Si substituting for Ti at the Σ3 (112)[1-10] symmetric tilt grain boundary in rock-salt TiN, 1 solute atom per 0.88 nm² by DFT (PBEsol) (remark: not checked against measurements) -> Rice-Wang embrittlement energy per solute atom, signed negative for embrittlers and positive for cohesion enhancers, solute at its lowest-energy site on either fracture surface -1.08 eV
Hf at the Cu(111)/TaN(0001) coincidence interface with N-terminated WC-type TaN, interfacial solute density of one atom per 0.66 nm², 4:3 surface cells in coincidence at 30°, TaN side strained by -0.6% and -0.6% by DFT (PBEsol) (remark: the same calculation in r2SCAN missed its lab check; an idealized interface, with no sites tried inside the TaN; may depend strongly on the coverage; the two sides sheared, so it depends on the coverage; the fracture surfaces are metastable) -> Rice-Wang embrittlement energy per solute atom, signed negative for embrittlers and positive for cohesion enhancers, solute ending up on the Cu fracture surface 2.86 eV
Σ5 (210)[001] symmetric tilt coincidence-site-lattice boundary in CsCl-type NiAl with Co occupying the Ni site, 1 solute atom per 0.73 nm² by DFT (PBEsol) (remark: not checked against measurements) -> Rice-Wang embrittlement energy per solute atom, signed negative for embrittlers and positive for cohesion enhancers, solute at its lowest-energy site on either fracture surface 0.05 eV
Ru substituting for W at the coincidence interface of tetragonal WSi2(110) with Ti-terminated TiN(111), one solute atom per 0.71 nm², matched at 4:9 surface cells, rotated by 0.2°, TiN strained by 1.2% and 0.4% by DFT (PBEsol) (remark: the same calculation in r2SCAN missed its lab check; an idealized interface, with no sites tried inside the TiN; the conductor would break within itself first) -> Rice-Wang change in work of separation per solute atom, solute on the WSi2 fracture surface (negative if embrittling) -0.92 eV
C interstitial at the coincidence-site interface between θ-CuAl2(001) (Al-terminated) and WC-type TaN(0001) (N-terminated), interfacial solute density of one atom per 1.08 nm², 3:15 surface cells in coincidence at 15°, TaN side strained by 0.1% and -3.7% by RPBE (remark: the same calculation in r2SCAN missed its lab check; an idealized interface, with no sites tried inside the TaN; the fracture surfaces are metastable; the conductor would break within itself first) -> Rice-Wang change in work of separation per solute atom, solute on the TaN fracture surface (negative if embrittling) 0.45 eV
gold at the Mo(110)//bcc Ta(110) coincidence interphase boundary, area per solute 0.63 nm², surface cell ratio 9:8, relative rotation 19.5°, residual Ta strain 1.1% / 1.1% by DFT (PBEsol) (remark: the same calculation in r2SCAN missed its lab check; an idealized interface, with no sites tried inside the Ta; an atom of the conductor has entered the other material) -> Rice-Wang embrittlement energy per solute atom, signed negative for embrittlers and positive for cohesion enhancers, solute ending up on the Ta fracture surface -2.34 eV
As at the Σ17 (530)/[001] STGB of body-centered cubic Mo, 1 solute atom per 0.87 nm² by RPBE (remark: only its sign in r2SCAN was checked against measurements) -> Rice-Wang change in work of separation per solute atom, solute left in its as-cleaved position (negative if embrittling) -1.80 eV
C54 TiSi2(001)/3C-SiC(111) (Si-terminated) coincidence interface with Ru at a substitutional Si site, solute density one per 0.59 nm², 3:7 coincidence cell, 10.7° rotation, SiC strained by 1.6% and 1%, cell setting with a shortest and c longest by DFT (PBEsol) (remark: the same calculation in r2SCAN missed its lab check; an idealized interface, with no sites tried inside the SiC; may depend strongly on the coverage) -> Rice-Wang change in work of separation per solute atom, solute on the TiSi2 fracture surface (negative if embrittling) 0.90 eV